Computed values

Calculations on a cubic CaO (100)/quartz-type AlAsO4 (01-12) stack with r2SCAN+rVV10 with HSE06 band edges yield a valence offset (film less substrate) of 1.75 eV and a conduction offset (film less substrate) of 0.826 eV. Calculations on a tetragonal Ca2ZnN2 (001)/tetragonal Sr3SiO5 (100) junction with r2SCAN+rVV10 yield a work of separation of 0.847 J/m², a shortest distance across of 2.31 Å and an interface dipole of 0.125 eV. Calculations on an a-ScYO3/4H-SiC stack with r2SCAN with hybrid band edges (remark: a learned potential made the glass; this method failed a lab check: barrier for electrons) yield an electron barrier of 0.345 eV. With HSE06+SOC, we obtain for the Si1−xGex (x = 0.96875)/GaAs interface (substrate: Ge(110)) a hole barrier from the first layer into the second of 0.567 eV, a computed first layer's gap of 0.724 eV and a computed second layer's gap of 1.31 eV. With r2SCAN with hybrid band edges, we obtain for an a-BaTiO3/GaN stack (remark: a learned potential made the glass; this method failed a lab check: barrier for electrons) an electron barrier of 1.90 eV. With r2SCAN+rVV10 with HSE06 band edges, we obtain for bct In (110)/monoclinic ScTaO4 (11-1) (remark: this method failed a lab check: a barrier's change between two metals on one substrate) an electron barrier of 1.39 eV and a hole barrier of 4.40 eV. With r2SCAN+rVV10, we obtain for the titanium gallium carbide Ti4GaC5 in P3m1 (partner: Ru(0001), face: (0 0 1)) a work of adhesion to Ru(0001) by r2SCAN+rVV10 of 4.23 J/m² and a wetting ratio with Ru(0001) by r2SCAN+rVV10 of 0.66. With r²SCAN, we obtain for a Cu/BP (110) stack an interface energy of 1.85 J/m².